| crystal | system | functional | remark | result |
|---|---|---|---|---|
| otherwise clean GaAs(111)A with the 2×2 reconstruction | reaction H2(g) + Cl* → H* + HCl(g) (exchange with a surface group; the molecule's H atom bonds to the surface group's Cl atom, and the rest of the molecule stays on the surface) at a surface Ga atom, neighbouring As capped by H, 1.66 nm² simulation cell | rev-vdW-DF2//r2SCAN+rVV10 | not checked against measurements | kinetic barrier, largest minimum-to-TS energy rise 0.94 eV; transition state energy with respect to the isolated reactants 0.88 eV; reverse barrier height with respect to an intermediate 0.49 eV; energetic span of the reaction path, desorption included (largest rise from any state to a later one) 1.24 eV |
| the gas-phase reaction Co(triaz)3 → Co(triaz)2 + triaz | triaz: 1,3-diisopropyltriazenido | a collision-limit estimate on ωB97M(2)//PBE0-D3(BJ) | not checked against measurements; the functionals disagree widely; far from the other functionals; a ground state's spin is unsure | log10 of the upper limit to the high-pressure-limit rate constant (s⁻¹) at 200 °C -7.2; log10 of the upper limit to the high-pressure-limit rate constant (s⁻¹) at 300 °C -1.6; log10 of the upper limit to the high-pressure-limit rate constant (s⁻¹) at 400 °C 2.4 |
| H interstitial in 1:1:1 (In:Ga:Mg) amorphous In-Ga-Mg oxide | averaged over samples, Fermi level at E<sub>C</sub>, chemical potential from ½H<sub>2</sub> | HSE06 (relaxed in HSE06) | a learned potential made the glass; the activation energy is too high, to judge by measurements on In-Ga-Zn oxides | ΔE<sub>f</sub>(min) + ΔE<sub>m</sub>(long-range) for charge state +1 0.75 eV |
| antipolar orthorhombic (Pbca) Hf0.5Zr0.5O2 | clamped to the polar phase's (101) plane at +2% biaxial strain, in its own lowest orientation, one quasi-random Hf16Zr16O64 cell | HSE06 on r2SCAN+rVV10 geometries | not checked against measurements | total energy relative to the ferroelectric orthorhombic (Pca2_1) film -1.1 meV per formula unit |